Calculated properties

At the transition-state theory on r2SCAN+rVV10 level, the reaction N-H* + N-AlMe(OiPr)* → (N)2Al(OiPr)* + CH4 (later ligand exchange; following N-H* + AlMe2(OiPr) → N-AlMe(OiPr)* + CH4; the grafted Al is bonded to one N and two NH2 of the surface) on β-Si₃N₄(0001) functionalized with 6.0 NH₂ and 6.0 NH per square nanometer (1.50 nm² cell) (remark: this method missed its lab check on barriers; a higher saddle may lie on the way; other bonds change too) shows a log₁₀(k/s⁻¹) for barrier crossing at 100 °C of 0.6, a log₁₀(k/s⁻¹) for barrier crossing at 200 °C of 3.3, a log₁₀(k/s⁻¹) for barrier crossing at 300 °C of 5.0 and a log₁₀(k/s⁻¹) for barrier crossing at 400 °C of 6.2.
According to transition-state theory on HSE06-D3(BJ)//r2SCAN+rVV10, the reaction PH2* → PH* + H* (decomposition of an adsorbed fragment; the group's H moves to a surface Si atom that is bonded to its site) at the two atoms of one dimer (Si-PH2 and bare Si) on 3C-SiC(001) (2×1), H-covered apart from the site (1.52 nm² cell) (remark: r2SCAN+rVV10 missed its lab check on barriers; the reference surface relaxed to a lower form) has a log10 of the rate constant in s⁻¹ at 1100 °C of 9.5, a log10 of the rate constant in s⁻¹ at 1350 °C of 10.0 and a log10 of the rate constant in s⁻¹ at 1600 °C of 10.5.
At the transition-state theory on rev-vdW-DF2//r2SCAN+rVV10 level, the reaction O-Zr(MeCp)2(OMe)* + H2O → O-Zr(MeCp)2(OH)* + MeOH (co-reactant's ligand exchange; following O-H* + Zr(MeCp)2Me(OMe) → O-Zr(MeCp)2(OMe)* + CH4; the grafted Zr is bonded to one O of the surface) on low-cristobalite SiO₂(101) carrying 4.9 single (Q³) SiOH groups per 100 Å² (1.63 nm² cell) (remark: r2SCAN+rVV10 missed its lab check on barriers; a higher saddle may lie on the way) shows a lg(k/s⁻¹) for passage over the barrier from the adsorbed state at 300 °C of 5.7 and a lg(k/s⁻¹) for passage over the barrier from the adsorbed state at 400 °C of 6.6.
At the transition-state theory on r2SCAN+rVV10 level, the reaction SiHCl2* → SiCl2* + H* (decomposition of an adsorbed fragment; the group's H moves to a surface Si atom that is three or more bonds from its site, and its Si atom bonds to a surface Si atom that is two bonds from its site) at the two atoms of one dimer (Si-SiHCl2 and Si-H) on otherwise adsorbate-free Si(001)-(2×1) (2.36 nm² cell) (remark: this method missed its lab check on barriers; a lower path may exist; the reference surface relaxed to a lower form) shows a log10 of the rate constant in s⁻¹ at 400 °C of 1.9, a log10 of the rate constant in s⁻¹ at 600 °C of 4.3, a log10 of the rate constant in s⁻¹ at 800 °C of 5.9 and a log10 of the rate constant in s⁻¹ at 1000 °C of 6.9.
According to transition-state theory on HSE06-D3(BJ)//r2SCAN+rVV10, the reaction Ge-H* + Si2Cl6 → Ge-Si(SiCl3)Cl2* + HCl (ligand exchange on a hydrogen-ended surface; SiCl3 = trichlorosilyl) on H-passivated Ge(111), one H per top Ge (1.25 nm² cell) (remark: not checked against measurements) has a common logarithm of the rate constant in s⁻¹ for the adsorbed reactant to cross the barrier at 300 °C of -4.8 and a common logarithm of the rate constant in s⁻¹ for the adsorbed reactant to cross the barrier at 400 °C of -2.2.
At the transition-state theory on RPBE//r2SCAN+rVV10 level, the reaction H* + H* → H2(g) (recombinative desorption) at neighbouring atoms of two dimers in one row (Ge-H and Si-H) on H-covered Ge(001)-2×1 (2.56 nm² cell) (remark: r2SCAN+rVV10 missed its lab check on barriers) shows a log10 of the rate constant in s⁻¹ at 300 °C of -1.3, a log10 of the rate constant in s⁻¹ at 400 °C of 0.9 and a log10 of the rate constant in s⁻¹ at 500 °C of 2.6.
According to transition-state theory on rev-vdW-DF2//r2SCAN+rVV10, the reaction C5H5* → C5H4* + H* (ligand's decomposition on a metal; following CpH → C5H5* + H) on bare Al(111) surface (1.10 nm² cell) (remark: a lower path may exist) has a log10 of the rate constant in s⁻¹ at 100 °C of -10.9, a log10 of the rate constant in s⁻¹ at 200 °C of -5.7, a log10 of the rate constant in s⁻¹ at 300 °C of -2.3 and a log10 of the rate constant in s⁻¹ at 400 °C of 0.1.
At the transition-state theory on rev-vdW-DF2//r2SCAN+rVV10 level, the reaction NH3(g) + CH3* → NH2* + CH4(g) (exchange with a surface group; the molecule's H atom bonds to the surface group's C atom, and the rest of the molecule stays on the surface) at a surface Sc atom next to N on otherwise clean GaN(101̄0) surface (a neighbouring N bears H, 1.32 nm² cell) (remark: not checked against measurements) shows a common logarithm of the rate constant in s⁻¹ for the adsorbed reactant to cross the barrier at 700 °C of 11.2, a common logarithm of the rate constant in s⁻¹ for the adsorbed reactant to cross the barrier at 900 °C of 11.4 and a common logarithm of the rate constant in s⁻¹ for the adsorbed reactant to cross the barrier at 1100 °C of 11.6.